First-principles data

PBEsol gives LuInW2O8 (space group P-3m1, No. 164) a cell volume per atom of 19 Å³/atom. HSE06 gives CSi3 (space group P-6m2, No. 187) (biaxial ε∥ = +1.5%, (0001) plane) a density of states within about 0.2 eV of the Fermi energy of 0.085 states/eV per atom, a strain-induced change in total energy of 5.517 meV/atom and an average of the two in-plane principal stresses (tension taken as positive) of 3.834 GPa. rigid-ion Morse (force field) gives ordered Sn0.75Ge0.25O2 (space group Immm, No. 71) a cell volume per atom of 11 Å³/atom. BLYP predicts that GeSi5C5Sn (space group P3m1, No. 156) (under an applied pressure of 20 GPa) has a density of states within about 0.4 eV of the Fermi energy of 0.119 states/eV per atom. PBEsol gives LaZnGa2 (space group R-3m, No. 166) a density of states within about 0.2 eV of the Fermi energy of 0.370 states/eV per atom, a ⟨vF⟩ of 5.775 10⁵ m/s, a G_VRH of 43.47 GPa, a modulus of elasticity (Hill average) of 108.9 GPa, a c11 of 141.3 GPa and a c12 of 42.82 GPa. HSE06 predicts that zircon-type hafnium(IV) silicate (biaxial ε∥ = +2%, (100) plane) has a theoretical Eg (direct) of 7.392 eV. LDA gives Ba2H2O2ClBr (space group P3m1, No. 156) an average ε∞ of 2.962, a static refractive index n(0) averaged over directions of 1.721 and an optical birefringence (extraordinary minus ordinary) of -0.016. r2SCAN predicts that GaBiSe2 (space group C2/m, No. 12) has a highest phonon frequency at q = 0 for the cell used in the calculation of 136.5 1/cm. optB86b-vdW predicts that YLi4Ag (space group F-43m, No. 216) has a cell volume per atom of 18 Å³/atom. When AlZr3 (Pm-3m) is measured, the density is 5.971 g/cm³ (X-ray density). r2SCAN predicts that AlZr3 (space group P-6m2) has a mass per unit volume of 5.675 g/cm^3, an average nearest-neighbor distance ⟨dNN⟩ of 3.066 Å, a cell parameter a of 3.185 Å, a unit-cell edge length c of 10.02 Å and a mean bond length between the Al site and its 12 nearest neighbours of 3.106 Å. r2SCAN gives ordered Mg0.5Cd0.25Zn0.25O (space group P-4m2, No. 115) (+0.5% [001] uniaxial strain) a min. optical phonon freq. at Γ (imag. as negative) of 78.36 1/cm, an average ε∞ of 3.696 and a static refractive index n(0) averaged over directions of 1.922. PBEsol gives GaAs (space group P42/mnm) (+3.6% biaxial strain in the (001) plane) a min. optical phonon freq. at Γ (imag. as negative) of 36.75 1/cm.